Computed values

When NbCl5 adsorbed on bare RuAl(110) (coverage 1.00 per nm², intact) is calculated with r2SCAN+rVV10 (remark: at best metastable, as a reacted form is lower in r2SCAN+rVV10), the shortest Nb_ads–Al_surf bond distance is 2.62 Å, the shortest Cl_ads–Ru_surf bond distance is 2.39 Å and the largest change in Nb-Cl bond length on adsorption is 0.171 Å.